compound	space group	system	method	remark	result
the reaction CH3OH* + F* → CH3O* + HF* on Mo(110) precovered with 7.1 F per nm²	-	1.12 nm² cell	rev-vdW-DF2	the layer rearranges into a higher form than its reference, and a lower one may exist	oxygen-hydrogen distance in the activated complex (bond being broken) 2.16 Å; d(H–F) at the transition state for the incipient bond 0.94 Å; magnitude of the imaginary frequency at the transition state in the rigid-slab approximation 303 cm⁻¹; net Bader charge on the adsorbate in the activated complex -0.58 e; ΔZPE‡ (forward) -0.10 eV
dissociation of adsorbed SiH3SiHSiH3 into adsorbed SiH3SiH and SiH3 on the Si-terminated CoSi2(111) surface	-	-	harmonic transition-state theory on optB88-vdW//rev-vdW-DF2	the same calculation in rev-vdW-DF2 missed its lab check on barriers; a bond is so stretched that an adsorbate may be little more than its pieces; the saddle has no imaginary mode on a rigid slab	log10 of the forward rate constant in s⁻¹ at 200 °C 11.2; log10 of the forward rate constant in s⁻¹ at 300 °C 11.5; log10 of the forward rate constant in s⁻¹ at 400 °C 11.6
F-terminated α-Al2O3(0001) (15.3 F/nm²)	-	reaction Al(CH3)2* + F* + Al(CH3)3(g) → Al(CH3)3* + AlF(CH3)2(g) at a top Al atom (originally bonded to 3 O and 3 F), 1.37 nm^2 surface supercell	RPBE//r2SCAN+rVV10	not checked against measurements	reaction energy ΔE for taking up the ligand 0.15 eV
3C-SiC	F-43m	interstitial Ag	DD-RSH-CAM + a hydrogenic model with r2SCAN's band mass	a lower state may be missing; less sure for a partly filled d or f shell; this method missed its lab check	(0/1+) CTL above the VBM 2.40 eV; donor ionization energy (0/1+) 0.04 eV
PbNiLu	P-62m, No. 189	-	DFT (r2SCAN)	-	lattice constant a 7.418 Å; c lattice constant 3.737 Å
interstitial C near the interface of SiO2 on the polar faces of 4H-SiC	-	0.5 Å into the 4H-SiC from interface 1, the Si face, (0001), of 4H-SiC against SiO2, bonded to 2 C + 1 Si at charge +2, bonded to 1 C + 3 Si at charge -2, Fermi level at the VBM of 4H-SiC, against graphite	HISS	one site in one model; its depth differs with its charge; not checked against measurements	formation energy, charge state -2 11.68 eV
amorphous GaZnO_x (Ga/Zn = 1/5)	-	Ga atom (neighbours O at 1.84, 1.84 and 1.85 Å; H at 1.73 Å; nearest metal Zn at 2.78 Å; 1.73 Å from the defect) at an O vacancy holding one H (charge 0; as H on metal; the missing O was bonded to 2 Ga and 1 Zn; nearest metals Ga at 1.9 Å, Ga at 2.0 Å, Ga at 2.5 Å, Zn at 2.5 Å and Zn at 3.1 Å)	HSE06 on r2SCAN geometries	a learned potential made the glass; this form is never the stable one in HSE06	l = 0 component of the spin population in the atom's PAW augmentation sphere 0.002 electrons; p-electron spin moment of the atom within its PAW sphere 0.004 electrons; d component of the site-projected spin magnetisation (PAW sphere) 0.000 electrons
HfSiO4	I41/amd	interstitial H, net spin 0 μB at charge +1 and 1 μB at charge 0	DFT (r2SCAN)	one charge is never the lowest (negative U)	ΔQ (+1/0) 3.54 amu^½ Å; maximum displacement of any atom between the q = +1 and q = 0 geometries 0.78 Å
am-InGaZnO4	-	O atom (bonded to 1 In and 2 Ga; 3.90 Å from the defect) at an O vacancy holding two H (charge +2; as one H on metal and a hydroxyl; the missing O was bonded to 3 In and 1 Zn; nearest metals In at 2.0 Å, In at 2.3 Å, In at 2.4 Å, Zn at 2.4 Å and Zn at 3.0 Å)	DFT (r2SCAN)	not checked against measurements; a learned potential made the glass; without the cell's charged background, about 0.2 eV higher per unit of positive charge; with the core hole its sign may differ	initial-state ΔBE(O 1s) vs. the O mean in the defect-free film 0.25 eV; O 1s binding energy shift in the initial-state approximation, relative to the same atom without the defect 0.06 eV
Ru(0001) with 1 ML of H in fcc sites	-	Cl atom (bonded to Al; one of 3 alike) of intact adsorbed AlCl3, at a coverage of 0.99/nm²	PBEsol ΔSCF on r2SCAN+rVV10 geometries	not checked against measurements	Cl 2p3/2 BE shift (after adding the work function of the surface without adsorbates, reference: Cl attached to Al in AlCl3 vapor) -3.49 eV
6-atom aluminum cluster supported on monolayer PtSe2 in the 1T phase	-	lowest-energy structure found, unreacted with the surface	DFT-PBEsol	the same calculation in r2SCAN+rVV10 missed its lab check; a larger cell may hold a lower, longer shape; rests on an intact structure that is metastable against reacting with the surface; the program warned about an electronic state	detachment energy of one atom to an isolated adatom 0.81 eV
an isolated pair of neutral Co and Ag atoms	-	lowest electronic state found, head-on collision, by centre-of-mass energy	scalar-relativistic r2SCAN	not checked against measurements	internuclear separation at closest approach for E = 300 eV 0.824 Å; internuclear separation at closest approach for E = 1000 eV 0.607 Å; internuclear separation at closest approach for E = 3000 eV 0.4343 Å
Ge(110) surface with all other surface sites capped by H	-	reaction SiHCl3(g) → SiCl3* + H* (dissociative adsorption) at two bonded surface atoms (bare Ge and bare Ge), periodic surface cell, 1.36 nm²	transition-state theory on HSE06-D3(BJ)//r2SCAN+rVV10	r2SCAN+rVV10 missed its lab check on barriers	lg(r/s⁻¹) per free surface site, gas → TS, 1 Torr, 300 °C -2.4; lg(r/s⁻¹) per free surface site, gas → TS, 1 Torr, 400 °C -1.9; lg(r/s⁻¹) per free surface site, gas → TS, 1 Torr, 500 °C -1.5; log10 of the surface reaction rate constant in s⁻¹, starting from the adsorbed state, at 300 °C 4.1; log10 of the surface reaction rate constant in s⁻¹, starting from the adsorbed state, at 400 °C 5.2; log10 of the surface reaction rate constant in s⁻¹, starting from the adsorbed state, at 500 °C 6.0
sinoite (Si2N2O)	-	O_N defect, charge -2, spin 1/2, about C1 symmetry, nucleus: Si with 2 O at 1.66 to 1.78 Å and 2 N at 1.80 to 1.82 Å, with the most spin	PBEsol on HSE06 geometries	this charge is never the stable one; the isotropic part lacks core polarization	isotropic hyperfine constant a(²⁹Si) -526 MHz; A_dip(²⁹Si) (A∥ = A_iso + 2A_dip) -25.6 MHz
Zn at the Σ17 (410)[001] symmetric tilt grain boundary in fcc Cu	-	one solute atom per 0.79 nm²	DFT (r2SCAN)	this method missed its lab check	E_seg at the most favorable segregation site, relative to a substitutional site in bulk Cu (negative if bound) -0.19 eV
aqueous cleavage of the Si-C bond of Si(OH)3-C2H5 (a cluster model of a low-k film, as made or after a plasma) by F⁻	-	1 M etchant, 3 more waters treated explicitly, associative channel	ωB97M-V/SMD//B3LYP-D4	this method missed its lab check	gas-phase electronic component of the free-energy barrier at 25 °C 18.6 kJ mol⁻¹; continuum solvation contribution to the Gibbs energy of activation at 25 °C 86.7 kJ mol⁻¹; ZPE contribution to ΔG‡ at 25 °C 5.6 kJ mol⁻¹; ΔH_therm contribution to ΔG‡(25 °C) -5.1 kJ mol⁻¹; entropic contribution (−TΔS‡) to the Gibbs free energy of activation at 25 °C 65.3 kJ mol⁻¹